DFT results

| formula | space group | system | functional | remark | substitution energy E_sub [eV] |
|---|---|---|---|---|---|
| MnFe₂Ga₃ | #65 | Zn at the Fe position, 1/12 substitution | HSE06 | - | 0.53 |
| Ga₄Al₃Sb₇ | #1 | Zn at the Al position (site 1 of 2), 1/6 substitution | PBEsol | doubtful | 0.39 |
| TiIr₂RhAl₄ | #166 | Ge at the Al position (8-fold site), 1/16 substitution | r2SCAN+D3(BJ) | not the ground state | 1.21 |
| Mg2AgAlTe4 | I-42m | Zn substituting for Al, 1 in 5 | PET-OMat-S (machine-learned potential) | - | 0.37 |
| Ni₈In₂P | #123 | As at the P position, 1/4 substitution | PBEsol | - | 1.22 |
| TaS2 | - | Bi substituting for S in a sheet, 1 in 24 | HSE06 | doubtful: the cells may differ in a second way, such as a distortion that only some of them made, so their differences needn't come from the stated change | 1.69 |
| LiSr₂SiO₄F | #11 | Sn at the Si position, 1/4 substitution | HSE06 | doubtful: it includes the strain energy of another functional's geometry | 6.45 |
| CoSi₄ | #152 | Ir at the Co position, 1/6 substitution | r2SCAN+rVV10 | - | -0.73 |
| BaNi2Ge | P63/mmc | Si substituting for Ge, 1 in 8 | PBEsol | - | -0.27 |
| Cs2RbInI4 | P2/m | Br substituting for I (next to 3 Cs, 1 In and 2 Rb), 1 in 16 | r2SCAN | - | -0.41 |
| Zr₂AuAl₂ | #12 | Cd at the Au position, 1/6 substitution | OFR2 | doubtful: it includes the strain energy of another functional's geometry | 1.33 |
| W6PtNi | P4/mmm | Fe substituting for Ni, 1 in 4 | PBEsol | - | 0.64 |